We ran PET-OMat-S (machine-learned potential) on Sc8Fe2InGa5 (space group No. 139) and found that its volume is 18 Å³/atom.

We ran rev-vdW-DF2 on Ge2SSe3 (space group No. 2) and found that its density of states within about 0.4 eV of the Fermi level is 0.417 states/eV per atom.

When the (101) surface plane of CaCoF4 (space group No. 88) (9.4 Å slab) is calculated with PBEsol+U, the ionization energy is 4.8 eV.

When Zr substituting for Ta in TaAs (space group I41md) (1 in 18) is calculated with vdW-DF2, the theoretical gap between filled and empty levels is 0.000 eV.

When a neutral Ba vacancy defect (v_Ba) in Ba2SrAg6 (space group No. 162) (pure-element reservoirs, 27-atom supercell) is calculated with r²SCAN+SOC (remark: doubtful: it includes the strain energy of another functional's geometry), the formation energy is 2.8 eV.

We ran r2SCAN on Bi incorporated on the Ti sublattice (Bi_Ti) in Ba3ScTi2O9 (space group No. 164) (substituted fraction x = 1/4) and found that its lattice constant a is 5.788 Å, its lattice constant c is 7.106 Å, its mean distance from the doped site to its 6 nearest neighbours is 2.088 Å and its change in volume per atom is 2.746 %.

We ran EAM (force field) on FePd4Co2Pt2 (space group No. 12) and found that its transverse speed of sound in a polycrystal is 2.225 km/s and its elastic Debye temperature is 312.2 K.

When Ta8CaPd7 (space group No. 8) (mid pair) is calculated with HSE06 (remark: doubtful: it includes the strain energy of another functional's geometry), the interaction energy of the pair (negative for attraction) is -0.422 eV.

When a thin film exposing the (010) face of LuYO4 (around 7 Å in thickness, indices relative to the ordered structure's axes) is calculated with rev-vdW-DF2, the electron affinity is 1.9 eV.

We ran PBEsol on MgCdHg2Se4 (space group P-1) and found that its volume is 25 Å³/atom.

We ran PBEsol on a neutral O interstitial in LiLa2RuO6 (space group P21/c) (40-atom cell) (remark: not the ground state) and found that its net spin moment of the cell is 12 μB and its largest spin moment on one atom is 1.569 μB.

When PdAu3Al (space group No. 12) is calculated with HSE06 (remark: doubtful: it includes the strain energy of another functional's geometry), the formation energy is -0.4 eV/atom.

We ran PBEsol on Co incorporated on the W sublattice (Co_W) in omega-tungsten diboride (substituted fraction x = 1/16) (remark: doubtful) and found that its substitution energy is 1.2 eV.

When Ti3Nb3C2As2 (space group Cm) is calculated with PET-MAD-S 1.6 (machine-learned potential), the shear modulus (Hill average) is 92.12 GPa, the Young's modulus (Hill average) is 233.4 GPa, the highest zone-centre vibration of the computed cell is 714.8 cm⁻¹, the energy of mixing from Nb3CAs and Ti3CAs in the Cmcm structure is -3.513 meV/atom, the Poisson's ratio (Hill average) is 0.267 and the longitudinal speed of sound in a polycrystal is 6.438 km/s.

When B substituting for Ni in Fe2Co3Pt2Ni (space group C2) (1 in 4) is calculated with PBEsol, the lattice constant a is 5.180 Å, the lattice constant b is 5.182 Å, the lattice constant c is 7.503 Å, the mean distance from the doped site to its 12 nearest neighbours is 2.537 Å and the change in volume per atom is -0.998 %.

When Cu3NiTeSe3 (space group No. 160) is calculated with AM05, the density of states within about 0.4 eV of the Fermi level is 0.776 states/eV per atom and the energy of mixing from Cu3NiTe4 and Cu3NiSe4 in the P-43m structure is -8.833 meV/atom.